Simulation summary

According to HSE06, a defect pair of Mg on the Ti site and a H interstitial in tetragonal SrTiO3 (charge 0, spin 1/2, about C1 symmetry, nucleus: O with 2 Ti at 1.95 to 1.98 Å and 3 Sr at 2.61 to 2.77 Å, 2.68 Å from the atom with the most spin) (remark: this charge is never the stable one; some of the distortion may be the host's own) has an oxygen-17 hyperfine interaction tensor eigenvalue closest to zero of 0.26 MHz, a ¹⁷O A-tensor eigenvalue of intermediate magnitude of 0.50 MHz, a largest-magnitude principal value of the ¹⁷O hyperfine tensor of -26.9 MHz and a core correction A1c to the ¹⁷O Fermi-contact hyperfine coupling of 7.77 MHz.
At the HSE06 level, F on O's site next to Ga on Zr's site in monoclinic ZrO2 (P21/c) (in its lowest form at each charge) (remark: not checked against measurements) shows a hydrostatic strain-induced shift in formation energy for charge state q = 0 at ΔV/V = -1.5% of -22 meV, a hydrostatic strain-induced shift in formation energy for charge state q = 0 at ΔV/V = +1.5% of 17 meV, a ΔE_form (-2% biaxial strain, (001) plane, q = 0) of -222 meV, a ΔE_form (+2% biaxial strain, (001) plane, q = 0) of 103 meV, a strain-induced shift in formation energy for charge state q = 0, uniaxial stress along [100], ε = -1% of -7 meV and a strain-induced shift in formation energy for charge state q = 0, uniaxial stress along [100], ε = +1% of 6 meV.
According to r2SCAN ΔSCF on HSE06 geometries, an O atom (bonded to 3 Al at 1.78 to 1.84 Å; 3.4 Å from the defect's centre; 4.6 Å into the amorphous Al2O3 from the other interface) at an O vacancy (charge +2; 5.2 Å into the amorphous Al2O3 from the interface) in a stack of a-ZrO2/a-Al2O3 stack (remark: atoms' shifts narrowly missed their lab check; one small model of the interface; includes a wider rearrangement of the stack) has an O 1s BE shift vs. the same atom without the defect of 1.74 eV.
According to ωB97M-V/C-PCM//B3LYP-D4, the breaking of the Si-O bond in a cluster model of SiO2, SiF3-OSiF3, on reaction with H3PO4 in the aqueous phase (3 added explicit waters, c(etchant) = 1 mol/L, along the associative path) (remark: this method missed its lab check) has a Gibbs energy of activation at 25 °C taken as the largest increase from the reactants or any preceding minimum of 36.5 kJ mol⁻¹ and a lg(k/s⁻¹) per bond from Eyring theory at 25 °C and c(etchant) = 1 mol/L of 6.4.
According to GGA-PBEsol, the band of the bend of OH bonded to two Hf (the 4th highest in wavenumber of 5 such; one mode per cell) at the reacting site before the step O-H* + MoO2Cl2 → O-MoO2Cl* + HCl on amorphous HfO2 slab bearing 6.7 OH per square nanometer of surface (1.2 nm² surface cell) (remark: such values missed their lab check in r2SCAN+rVV10; one small patch, and a learned potential made the glass) has a harm. freq. of 745 cm⁻¹.
At the DD-r2SCAN level, a defect pair of a substitutional Sb atom and a substitutional Sb atom in diamond cubic Si (spin-polarized, total moment 0 μB at charge state +2 and 1 μB at charge state +1) (remark: the pair isn't bound at some charges; depends on the cell's size; such values missed their lab check) shows an E_rel (q = +2, from the q = +1 geometry) of 0.01 eV, a S (q = +2, from the q = +1 geometry) of 0.54, an effective mode energy in charge state +2, one-dimensional +2/+1 configuration coordinate of 26 meV, an E_rel (q = +1, from the q = +2 geometry) of 0.01 eV, a S (q = +1, from the q = +2 geometry) of 0.52 and an effective mode energy in charge state +1, one-dimensional +2/+1 configuration coordinate of 23 meV.
At the HSE06 level, a defect pair of O on the N site and Si on the B site in h-BN (at the measured lattice, charge +1, spin 1/2, about Cs symmetry, nucleus: B with 3 N at 1.42 to 1.47 Å, 2.65 Å from the atom with the most spin, mean of 2 alike) (remark: in a test radical the isotropic part was over 25% off the all-electron value) shows an isotropic ¹¹B hyperfine coupling constant of -1.34 MHz and an A_dip(¹¹B) (A∥ = A_iso + 2A_dip) of 0.74 MHz.
At the transition-state theory on rev-vdW-DF2//r2SCAN+rVV10 level, the reaction O-Co(C5H5)* + MeOH → O-Co(OMe)* + CpH (co-reactant's ligand exchange; following O-H* + CoCp2 → O-Co(C5H5)* + CpH; the grafted Co is bonded to one O and one OH of the surface) on hydroxylated α-cristobalite SiO2(101) with 4.9 single silanols per nm² (1.63 nm² supercell) (remark: r2SCAN+rVV10 missed its lab check on barriers; a spin crossing wasn't calculated; its electronic state is in doubt; the products lie above the transition state; the reference surface isn't in its lowest form; the reference surface relaxed to a lower form) shows a log10 k (s⁻¹) for barrier crossing from the adsorbed state, 100 °C of -6.8, a log10 k (s⁻¹) for barrier crossing from the adsorbed state, 200 °C of -2.7, a log10 k (s⁻¹) for barrier crossing from the adsorbed state, 300 °C of 0.0 and a log10 k (s⁻¹) for barrier crossing from the adsorbed state, 400 °C of 2.0.
According to HSE06 ΔSCF on r2SCAN+rVV10 geometries, a C atom (in a molecule with no bond to the surface; bonded to 2 H and 2 C; one of 2 alike) of intact adsorbed Ru(EtCp)2 on bare MgO(100) surface (at a coverage of 0.71/nm²) (remark: not checked against measurements) has a core-level C 1s binding-energy shift (relative to C bonded to 2 H and 2 C in gaseous Ru(EtCp)2) of -0.59 eV.
At the r2SCAN on r2SCAN+rVV10 geometries level, a surface Rh atom (bonded to 9 Rh, and to C and Ni of the adsorbate; 0.1 Å above the adsorbate-free surface's top heavy atom) beside the adsorbed product of the step Ni(CO)4 → Ni(CO)3* + CO* on adsorbate-free Rh(111) (at a coverage of 1.01/nm²) (remark: the product may have lower forms) shows a Bader charge on Rh in the ground state of 0.00 e and a Q_Bader of Rh (final state, incl. core-hole charge) of -0.12 e.
At the PBEsol ΔSCF on r2SCAN geometries level, a defect pair of B on the Si site and P on the Si site in tetragonal HfSiO4 (I4_1/amd) (charge 0, atom: O with 1 P at 1.54 Å and 2 Hf at 2.22 to 2.32 Å, 1.5 Å from the defect) (remark: such values missed their lab check) shows a binding-energy shift of the O 1s photoemission peak from its position in the defect-free material of 1.12 eV.
According to r²SCAN, Fe on In's site at the P core of the 30° Shockley partial in InP (F-43m) (Burgers vector 1/6⟨112⟩, line along ⟨110⟩, glide plane (111), core structure: glide set, with its core atoms paired along the line, one defect per 16.7 Å of line) (remark: this method missed its lab check in Si; includes the potential of a charged line, which depends on the cell) has a defect–dislocation binding energy at EF = EV + 0.49 eV, positive for attraction of 0.17 eV and a defect–dislocation binding energy at EF = EV + 0.99 eV, positive for attraction of 0.31 eV.
At the rev-vdW-DF2 level, SiCl2N(CH3)2(ads) on the mixed Mo–Si termination of tetragonal MoSi2(110) (remark: this method missed its lab check; some starts fell apart, so it may be short-lived) shows an E_form relative to CH4, NH3, SiH4, HCl and H2 gases of -2.05 eV.
According to HSE06, an In vacancy near the interface of Al2O3 on In0.5Ga0.5As(110) (7.0 Å into the In0.5Ga0.5As from interface 2, the lower (110) face of In0.5Ga0.5As against Al2O3, at a site bonded to 4 As) (remark: one site in one model; shallow levels aren't counted; the defect moves or rebonds away from this site) has an equilibrium trap charge state with the Fermi level at Ev of In0.5Ga0.5As of 3 e and a most stable defect charge when the Fermi energy is at the bottom of the In0.5Ga0.5As conduction band of -2 e.
According to HSE06, Zn_Si point defect close to the interface of amorphous SiO2 on amorphous InGaZnO4 (distance to interface 1 = 2.3 Å, in a-SiO2, O coordination number 4) (remark: one site in one model) has a net spin polarization N↑ − N↓ in charge state 0 of 0.00 μB, a nearest-neighbor distance of the Zn atom, to O, charge state 0 of 1.763 Å and a net atomic charge on the Zn atom from IAO population analysis, charge state 0 of 1.51 e.
According to ωB97X-V, an intermediate of the gas-phase ligand exchange Mo(N(CH3)2)4 + SiH2I2 → Mo(N(CH3)2)3I + SiH2IN(CH3)2 (singlet state, old and new bonds both present) has a Mo-N internuclear distance for the bond broken in going from reactants to products of 2.27 Å, a Mayer bond order (MBO) of the Mo–N bond cleaved during the reaction of 0.35, a Si-I internuclear distance for the bond broken in going from reactants to products of 2.53 Å, a Mayer bond order (MBO) of the Si–I bond cleaved during the reaction of 0.90, a d(Mo–I) for the bond formed by the reaction of 3.11 Å and a Mayer bond order for the molybdenum–iodine bond established in the course of the reaction of 0.39.